HSE06 hybrid DFT gives a (010) slab of Al₂BAs₃ [No. 44] (22.8 Å thick) an E_vac − E_CBM of 3.75 eV.